Computed values

Calculations on monoclinic sodium uranium sulfide (Na2US3) (C2/m, #12) with DFT (PBEsol) yield a shortest distance between two atoms of 2.668 Å.
Calculations on the tetragonal ordered Zr0.5Ti0.5Pd(110) surface (P4/mmm, #123) (13.0 Å thick film) with hybrid DFT (HSE06) yield a density of states within about 0.2 eV of the Fermi level of 0.700 states/eV per atom.
With MACE-MPA-0 (machine-learned potential), we obtain for the hexagonal niobium disilicide(0001) surface (11.0 Å thick film) a surface energy of 1.97 J/m².
With DFT (PBEsol), we obtain for the rhombohedral intermetallic Sc4Ir3Ag(11-20) surface (R-3m, #166) (6.8 Å thick film) a density of states within about 0.2 eV of the Fermi level of 0.656 states/eV per atom.
Calculations on molybdenum replacing palladium in L12 Pd3V (site fraction 1/24) with DFT (PBEsol) yield a lattice constant a of 3.837 Å, a mean distance from the doped site to its 12 nearest neighbours of 2.692 Å and a change in volume per atom of 0.004 %.
Calculations on the L21 GaNi2Sc(110) surface (10.5 Å thick film) with WC yield a density of states within about 0.2 eV of the Fermi level of 0.680 states/eV per atom.
Calculations on monoclinic tin monocarbide (P2/m, #10) with DFT (r2SCAN) yield a lattice constant a of 4.688 Å, a lattice constant b of 3.618 Å, a lattice constant c of 5.902 Å, a density of 4.726 g/cm³, a mean distance to the nearest neighbour of 1.765 Å and a mean distance from Sn to its 2 nearest neighbours of 2.189 Å.
Calculations on the monoclinic PbCO2Cl(110) surface (C2/m, #12) (8.3 Å thick film) with DFT (r2SCAN) yield an ionization potential of 6.83 eV.
Calculations on indium replacing tin (site 2 of 3) in trigonal PtSn3S5Se3 (P3m1, #156) (site fraction 1/9) with HSE06+D3(BJ) yield a theoretical widest gap near the Fermi level of 0.998 eV and a theoretical gap between filled and empty levels of 0.000 eV.
With r2SCAN+D3(BJ), we obtain for a neutral mercury-on-sulfur antisite (next to 2 Hg) in triclinic cadmium mercury sulfide (CdHg5S6) (P1, #1) (relative to the pure elements, supercell of 24 atoms) a defect formation energy of 1.98 eV.
Calculations on Fe2Pd4Ni5 (C2/m) with DFT (PBEsol) yield a volume of 12.2 Å³ per atom.
Calculations on a neutral vacancy on the nitrogen sublattice in cubic zirconium titanium nitride (ZrTi3N) (Pm-3m, #221) (simulation box of 35 atoms) with DFT (r2SCAN) yield a mean outward shift of the defect site's first shell of neighbours of 0.166 Å and a largest shift of a host atom of 0.169 Å.